a Si vacancy with added H near the interface of SiO2 on the polar faces of 4H-SiC, 0.7 Å into the 4H-SiC from interface 1, the Si face, (0001), of 4H-SiC against SiO2; HSE06 hybrid DFT (remark: one site in one model; the passivant doesn't stay bonded at the defect; the defect moves or rebonds away from this site; its depth differs with its charge); M_tot (spin) for charge state +2: 1 Bohr magnetons; distance from the H atom to its nearest bonded neighbor, O, in the +2 charge state: 0.971 angstrom; Q(H) from IAO analysis, charge state +2: 0.41 e; maximum on-site spin moment from Hirshfeld partitioning, on C, charge state +2: 0.47 Bohr magnetons
4H-carborundum, Mg at the Si position adjacent to a Si-on-C antisite defect, global-minimum configuration found for each charge state; r2SCAN meta-GGA (remark: not checked against measurements); minimum principal component of the elastic dipole tensor, charge state -1, Fermi level at the valence band maximum (positive for expansion): 16.7 eV; middle eigenvalue of the elastic dipole tensor, charge state -1, EF at the valence band maximum (positive for lattice expansion): 34.8 eV; largest elastic dipole eigenvalue at charge -1, Fermi energy at the valence-band maximum (positive if the lattice expands): 34.8 eV
Ge(100)-(2×1), with one SH and one H on each dimer, and every SH on the same side of the row, etch step (*Ge)2(*GeH)Ge(SH) + HCl(g) → (*Ge)2(*GeH)GeCl + H2S(g) (HCl replacing SH), at the Ge that starts bonded to S at 2.27, Ge at 2.45, Ge at 2.46 and Ge at 2.51 Å, whose 2.27 Å bond breaks, 1.28 nm² cell; RPBE//r²SCAN+rVV10 (remark: r2SCAN+rVV10 missed its lab check on barriers); Ea (from the adsorbed state): 0.97 eV; ΔETS vs. isolated reactants: 0.95 eV; backward activation energy Ea,b (adsorbed products as reference): 1.08 eV
titanium disilicide (Cmcm, orthorhombic), Be in solid solution, element-rich limits at μi = μi(pure element) or where a vacancy formation energy reaches zero, other compounds neglected; RPBE on r²SCAN geometries (remark: not checked against measurements); equilibrium activation energy for diffusion by the interstitial mechanism, relative to its most stable site (Ti-rich limit): 4.53 eV; equilibrium activation energy for diffusion by the interstitial mechanism, relative to its most stable site (Si-rich limit): 3.84 eV
monoclinic hafnium(IV) oxide, interstitial W, total magnetic moment 1 μB for q = +5 and 0 μB for q = +4; HSE06 hybrid DFT (remark: the spin is unsure; an unsure charge correction; such energies were too low in their lab check); vertical PL energy, conduction band electron captured by the defect at q = +5: 3.02 eV; E_abs for electron photoemission to the conduction band from q = +4 (vertical): 4.70 eV
diamond cubic elemental silicon (Fd-3m, cubic), substitutional Bi atom adjacent to a vacancy, global-minimum configuration found for each charge state; HSE06 hybrid DFT (remark: the spin is unsure); ΔE^f (q = -1, EF = Ev, hydrostatic, ΔV/V0 = -1.5%): -28 meV; ΔE^f (q = -1, EF = Ev, hydrostatic, ΔV/V0 = +1.5%): 9 meV; E_f(ε) − E_f(0) for charge state q = -1 with EF at the VBM, biaxial strain ε = -2% in the (001) plane, most favorable orientation: -293 meV; E_f(ε) − E_f(0) for charge state q = -1 with EF at the VBM, biaxial strain ε = +2% in the (001) plane, most favorable orientation: -235 meV; change in defect formation energy at -1% strain under uniaxial stress along [110] for charge state -1, most favorable orientation, Fermi level at the VBM: -100 meV; change in defect formation energy at +1% strain under uniaxial stress along [110] for charge state -1, most favorable orientation, Fermi level at the VBM: -49 meV
m-phase Hf0.5Zr0.5O2 (P21/c), Sr dopant at 3.12% of cation sites, O vacancies at 1.56% (charge-compensating) and 1.56% (uncompensated) of O sites, zero external stress, random alloy modelled by one Zr16Hf15SrO62 SQS; r²SCAN+rVV10; ECN of Sr: 5.2; average bond length of Sr: 2.451 angstrom; ECN of Hf: 6.6; average bond length of Hf: 2.124 angstrom; ECN of Zr: 6.5; average bond length of Zr: 2.138 angstrom
uncovered (111) face of palladium, C atom (bonded to 3 H and C) of intact adsorbed EtSH, surface coverage 0.95 nm⁻²; RPBE ΔSCF on r²SCAN+rVV10 geometries (remark: not checked against measurements); core-level C 1s binding-energy shift (relative to C bonded to 3 H and C in gaseous EtSH, after adding the adsorbate-free surface's work function): -1.06 eV
monoclinic ZrO2(010) between TiN(001) electrodes, added O atom (bonded to 5 Ti at 2.09 to 2.33 Å; in the electrode's outer plane) at O on N's site (in the electrode's outer plane) in a stack; LAK ΔSCF on r²SCAN geometries (remark: atoms' shifts narrowly missed their lab check; one small model of the interface; the stack has a lower, rebuilt form; the stack's own moments are left out; the oxide's binding energies are probably too high); Fermi-level-referenced O 1s binding energy (calibrated with one measured line): 530.72 eV
polar Pca2_1 Hf0.5Zr0.5O2(001) slab between two RuAl(110) electrodes held at the same potential, 8 cation planes thick, ordered alloy, CsCl-type RuAl strained to fit the film, abrupt single-domain model, polarization counted from cubic fluorite, with 1/2 O removed and 1/2 F added for each outermost cation at its top interface, polarized away from the top interface; PBEsol on r²SCAN+rVV10 geometries (remark: the same calculation in HSE06 missed its lab check); electron Schottky barrier height with polarization pointing away from the interface: 1.29 eV; conduction-band offset from the electrode Fermi level (P toward the interface): 1.45 eV; Φp (P pointing away from the interface): 2.76 eV; hole barrier Φh at the interface with positive bound polarization charge: 2.59 eV
O vacancy close to the GaN(0001)/Al2SiO5 interface, 3.0 Angstrom into the amorphous Al2SiO5 layer from interface 1, the Ga-face (0001) GaN/Al2SiO5 interface, site bonded to 1 Al, 1 Si; HSE06 hybrid DFT (remark: one site in one model; includes a wider rearrangement of the stack; not converged with the cell's size; a lower structure may be missing; this method missed its lab check; includes rebonding); configuration coordinate displacement ΔQ for the +2/0 transition: 19.5 amu^½ Å
Ga(CH3)2I + HI → Ga(CH3)I2 + CH4 (gas-phase protonolysis); CCSD(T)//ωB97X-D3(BJ); ΔrH(298 K): -134.9 kJ/mol
a bilayer of GaSe-type Ga2SSe (Se-Ga-Ga-S from the bottom) on ZrS2 in AbC BaaB stacking, sites lettered from the bottom, anions in capitals, strained to a common lattice; HSE06 on r²SCAN+rVV10 geometries (remark: not checked against measurements); energy of the top of the valence band measured from the vacuum level on the upper side, at 0.21 of the distance from Γ to K: -6.573 eV; layer 1 character of the valence-band maximum (bottom layer = 1): 8 %; layer 2 character of the valence-band maximum (bottom layer = 1): 92 %; conduction band edge at M with respect to the vacuum level above the slab: -5.345 eV; share of the CBM partial charge density in layer 1 from the bottom: 99 %; share of the CBM partial charge density in layer 2 from the bottom: 1 %
polar-oriented Al0.25Ga0.75N with Si3N4 overlayers, Al atom (bonded to 3 N at 1.86 to 1.90 Å and 1 Se at 2.38 Å; bonded to the added Se; 1.0 Å into the Al0.25Ga0.75N from the interface at the metal face (0001) of Al0.25Ga0.75N) at an N dangling bond (backed by two Si and one Al) with Se in place of the N (charge +2; 1.4 Å into the amorphous Si3N4 from the interface at the metal face (0001) of Al0.25Ga0.75N) in a stack; r²SCAN ΔSCF on HSE06 geometries (remark: atoms' shifts narrowly missed their lab check; one small model of the interface; includes a wider rearrangement of the stack; its carriers may lie in a trap of the stack's own; a bond of the stack has broken; the frozen core made Al's shifts 12% off in test molecules); Al 2p core-level shift (CLS) referenced to the same atom in the defect-free cell: 0.37 eV
AlAs (F-43m) with Ge on 3.12% of the As sites (6.8×10²⁰ cm⁻³), periodic array of neutral dopants, at the undoped r2SCAN lattice, no spin-orbit coupling; LAK on r²SCAN geometries (remark: the same calculation in HSE06 missed its lab check); calculated doping-induced band gap change between the host-like band edges: -0.157 eV
amorphous In-Zn oxide (In:Zn = 5:1), 60 In atoms, defect-free, quenched sample 4; r2SCAN meta-GGA (remark: not checked against measurements; a learned potential made the glass); atom-to-atom spread (1σ) of the initial-state In 1s shift: 0.28 eV; minimum minus mean In 1s binding energy in the initial-state approximation: -0.55 eV; highest In 1s binding energy shift from the atoms' average in the initial-state approximation: 0.64 eV